Simulation summary

Within r2SCAN+rVV10, the band of the scissor of PH2 bonded to Ge (one mode per cell) at the reacting site after the step PH3(g) → PH2* + H* (at the two atoms of one dimer (bare Ge and bare Ge)) on clean Si(001)-2×1 (2.4 nm² cell) (remark: not checked against measurements; this method's intensities are noisy on Si and Ge, and weak ones by twofold or more; the product may have lower forms) is found to have an out-of-plane IR intensity per cell of 1.1 km/mol.
Within rev-vdW-DF2, the band of the bend of OH bonded to Si (mixed with the motion of the slab's own bonds; Si-O stretch of OH bonded to Si; the 2nd highest in wavenumber of 3 such; one mode per cell) at the reacting site before the step O-H* + Si(nPr)(OMe)3 → O-Si(nPr)(OMe)2* + MeOH on a-SiO2 (4.1 OH/nm²) (simulation cell of 1.5 nm²) (remark: not checked against measurements; one small patch, and a learned potential made the glass; less sure, as it couples to atoms that were held) is found to have an out-of-plane IR intensity per cell of 65 km/mol.
The band of the antisymmetric deformation of CH3 bonded to N (the higher in wavenumber of 2 such; 2 modes per cell) at the reacting site after the step SiMe3(NMe2) → SiMe3* + NMe2* on bare AlN(10-10) (0.9 nm² cell) was studied in DFT (PBEsol) (remark: not checked against measurements; the product may have lower forms), where its out-of-plane IR intensity per cell equals 4.7 km/mol.
Within DFT (PBEsol), the band of the torsion of OH bonded to Hf (one mode per cell) at the reacting site before the step (O)2HfCl2* + H2O → (O)2HfCl(OH)* + HCl (earlier: HfCl4 binds at O-H and loses Cl as HCl, then the grafted group loses Cl as HCl to another O-H) on (-111) facet of monoclinic HfO2 hydroxylated to 2.3 terminal and 2.3 bridging OH sites per nm² (simulation cell of 1.3 nm²) (remark: not checked against measurements) is found to have an out-of-plane IR intensity per cell of 32 km/mol.
The band of the rock of CH3 bonded to C (mixed with the C-C stretch of CH3 bonded to C; one mode per cell) at the reacting site after the step EtSH → SEt* + H* (EtSH dissociates at a bond to H) on clean Cu(111) (simulation cell of 0.9 nm²) was studied in rev-vdW-DF2 (remark: not checked against measurements; the product may have lower forms), where its out-of-plane IR intensity per cell equals 3.6 km/mol.
Within r2SCAN+rVV10, the band of the Hf-N stretch of NH2 bonded to Hf (mixed with the rock of NH2 bonded to Hf and Si; motion of the slab's own bonds; one mode per cell) at the reacting site after the step N-HfCl3* + NH3 → N-HfCl2(NH2)* + HCl (earlier: HfCl4 binds at N-H and loses Cl as HCl) on β-Si3N4(0001) (NH2: 6.0 nm⁻², NH: 6.0 nm⁻²) (simulation cell of 1.5 nm²) (remark: not checked against measurements; the product may have lower forms; less sure, as it couples to atoms that were held) is found to have an out-of-plane IR intensity per cell of 0.9 km/mol.
The band of the umbrella of CH3 bonded to Si (3 modes per cell) at the reacting site after the step SiMe3(NMe2) → SiMe3* + NMe2* on bare α-Al2O3(0001) (1.4 nm² cell) was studied in DFT (PBEsol) (remark: not checked against measurements; the product may have lower forms), where its out-of-plane IR intensity per cell equals 18 km/mol.
The band of the antisymmetric C-H stretch of CH3 bonded to N (the higher in wavenumber of 2 such; 3 modes per cell) at the reacting site after the step O-H* + Hf(NMe2)4 → O-Hf(NMe2)3* + HNMe2 on Ge(100)-(2×1), with one OH and one H on each dimer, and every OH on the same side of the row (1.3 nm² cell) was studied in DFT (PBEsol) (remark: not checked against measurements; the product may have lower forms), where its out-of-plane IR intensity per cell equals 2.8 km/mol.
The band of the symmetric C-H stretch of CH3 bonded to Si (3 modes per cell) at the reacting site after the step O-H* + SiMe3(NMe2) → O-SiMe3* + HNMe2 on hydroxylated MgO(111), with 13.1 bridging OH per nm² (simulation cell of 0.9 nm²) was studied in rev-vdW-DF2 (remark: not checked against measurements; the product may have lower forms), where its out-of-plane IR intensity per cell equals 2.3 km/mol.